- wurtzite AlN [P63mc], Ge on Al's site next to Zn on Al's site, charge 0, atom: Ge with 4 N at 1.83 to 1.89 Å, part of the defect: r2SCAN meta-GGA Ge Bader charge q (ground state) 2.03 e
- Ni2Al3 [P-3m1], Ge migration by the vacancy mechanism, on Al's site, paired with a vacancy of Al: r2SCAN meta-GGA Q<sub>B</sub>(Ge, TS) from Bader charge analysis -0.36 e, magnetic moment of Ge at the transition state 0 μ_B, defect relaxation volume in the saddle-point configuration -3.0 Å3, d<sub>min</sub>(Ge-Ni) at the TS 2.40 angstrom, d<sub>min</sub>(Ge-Al) at the TS 2.74 angstrom
- clean (100) surface of germanium with p(2×2) ordering of buckled dimers, surface Ge atom (bonded to 3 Ge, and to Al of the adsorbate; 0.2 Å below the adsorbate-free surface's top heavy atom) beside intact adsorbed AlEt3, surface coverage 0.78 nm⁻²: r²SCAN on r²SCAN+rVV10 geometries (remark: at best metastable, as a reacted form is lower) ground-state q<sub>Bader</sub>(Ge) -0.21 e, Bader charge of Ge with the core hole (hole charge included) -0.45 e
- Pd<sub>2</sub>Si [P-62m, no. 189], germanium diffusing by the vacancy mechanism, substitutional on the Pd site, paired with V_Pd: r2SCAN meta-GGA QTAIM charge of Ge in the ground-state configuration 0.22 e, magnetic moment of the germanium atom in the minimum-energy configuration 0 μ_B, defect relaxation volume in the ground state 4.4 Å3, d<sub>min</sub>(Ge-Pd) in the lowest-energy configuration 2.48 angstrom, d<sub>min</sub>(Ge-Si) in the lowest-energy configuration 2.66 angstrom
- Mo<sub>2</sub>N [I4<sub>1</sub>/amd, no. 141], germanium atom occupying a molybdenum lattice site (Ge<sub>Mo</sub>): r2SCAN meta-GGA net Bader charge of germanium 0.13 e, μ(Ge) 0 μ_B, defect relaxation volume 2.1 Å3, shortest germanium-nitrogen distance 2.34 angstrom, shortest germanium-molybdenum distance 2.50 angstrom